a free-standing (011) film of 8 cation layers cut from monoclinic (P21/c) HfO2, with 1 HF taken up on each face per 37 Å² cell; r2SCAN+rVV10 (remark: not checked against measurements); distance between cation planes 1 and 2, counting inward from the surface (average of top and bottom faces) 1.400 Å; distance between cation planes 2 and 3, counting inward from the surface (average of top and bottom faces) 2.200 Å; distance between cation planes 3 and 4, counting inward from the surface (average of top and bottom faces) 1.503 Å; distance between cation planes 4 and 5, counting inward from the surface (average of top and bottom faces) 2.160 Å
free-standing (011) slab of polar orthorhombic (Pca21) Hf0.5Zr0.5O2 with 8 cation layers, polar axis c, Hf and Zr in alternate planes, at +1.5% biaxial strain, with 1 × (OH⁻ added on the positive face and H⁺ added on the negative face) per 39 Å² cell; r2SCAN+rVV10 (remark: not checked against measurements); d_1,2 (cation layers numbered from the P+ surface) 1.354 Å; d_2,3 (cation layers numbered from the P+ surface) 1.972 Å; d_3,4 (cation layers numbered from the P+ surface) 1.702 Å; d_4,5 (cation layers numbered from the P+ surface) 1.811 Å; d_5,6 (cation layers numbered from the P+ surface) 1.719 Å; d_6,7 (cation layers numbered from the P+ surface) 1.861 Å
free-standing (110) slab of monoclinic (P21/c) ZrO2 with 8 cation layers, 3 NH3(ads) per side per cell, cell area 39 Å²; r2SCAN+rVV10 (remark: not checked against measurements); distance between cation planes 1 and 2, counting inward from the surface (average of top and bottom faces) 1.447 Å; distance between cation planes 2 and 3, counting inward from the surface (average of top and bottom faces) 2.158 Å; distance between cation planes 3 and 4, counting inward from the surface (average of top and bottom faces) 1.499 Å; distance between cation planes 4 and 5, counting inward from the surface (average of top and bottom faces) 2.136 Å